Relaxed structures from a DFT study of these cases, among others:
- the reaction 1/2 Cl2(g) → Cl(surface) on initially bare Ni(111), after adsorbing 1.6 Cl per nm²
- the reaction Cl(g) → Cl(surface) on initially bare Ni(111), after adsorbing 1.6 Cl per nm²
- the reaction HCl(g) → Cl(surface) + 1/2 H2(g) on initially bare Ni(111), after adsorbing 1.6 Cl per nm²
- the removal of one surface atom as Ni(g) on initially bare Ni(111), after adsorbing 1.6 Cl per nm²
- the removal of one surface atom as Ni(g) on bare Ni(111)
- the reaction 1/2 Cl2(g) → Cl(surface) on initially bare Ni(111), after adsorbing 4.8 Cl per nm²
- the reaction Cl(g) → Cl(surface) on initially bare Ni(111), after adsorbing 4.8 Cl per nm²
- the reaction HCl(g) → Cl(surface) + 1/2 H2(g) on initially bare Ni(111), after adsorbing 4.8 Cl per nm²

They can include metastable forms and reference structures, such as a clean host or a free molecule. Learned potentials proposed many of the starting structures, and made any amorphous part.

The starting surface (Ni60, net moment 46.6 μB), relaxed in r2SCAN+rVV10 with the first 24 atoms held:
60
Lattice="8.488 0 0 -4.244 7.3509 0 0 0 28" pbc="T T F"
Ni 2.829 0 2
Ni 7.073 0 2
Ni 0.707 1.225 2
Ni 4.951 1.225 2
Ni -1.415 2.45 2
Ni 2.829 2.45 2
Ni 0.707 3.675 2
Ni 4.951 3.675 2
Ni -1.415 4.901 2
Ni 2.829 4.901 2
Ni -3.537 6.126 2
Ni 0.707 6.126 2
Ni 1.415 0 4.001
Ni 5.659 0 4.001
Ni -0.707 1.225 4.001
Ni 3.537 1.225 4.001
Ni 1.415 2.45 4.001
Ni 5.659 2.45 4.001
Ni -0.707 3.675 4.001
Ni 3.537 3.675 4.001
Ni -2.829 4.901 4.001
Ni 1.415 4.901 4.001
Ni -0.707 6.126 4.001
Ni 3.537 6.126 4.001
Ni 4.245 0 6.006
Ni 2.122 1.225 6.007
Ni 6.366 1.225 6.004
Ni 0 2.45 6.006
Ni 4.244 2.451 6.01
Ni -2.122 3.676 6.006
Ni 2.122 3.675 6.004
Ni 0.001 4.901 6.01
Ni 4.245 4.901 6.006
Ni -2.121 6.126 6.004
Ni 2.122 6.125 6.007
Ni 4.244 7.35 6.011
Ni 2.83 0.001 8.015
Ni 7.073 0 8.015
Ni 0.707 1.225 8.015
Ni 4.952 1.225 8.015
Ni -1.414 2.449 8.014
Ni 2.829 2.451 8.014
Ni 0.708 3.676 8.015
Ni 4.952 3.676 8.015
Ni -1.415 4.901 8.015
Ni 2.829 4.9 8.015
Ni -3.536 6.126 8.015
Ni 0.708 6.126 8.016
Ni 1.416 0.001 10
Ni 5.66 0 9.997
Ni -0.706 1.224 9.999
Ni 3.537 1.227 10
Ni 5.659 2.449 9.997
Ni 1.415 2.45 9.995
Ni -0.709 3.675 9.998
Ni 3.536 3.676 9.998
Ni -2.829 4.901 9.996
Ni 1.414 4.9 10.001
Ni -0.708 6.126 9.997
Ni 3.537 6.124 9.999
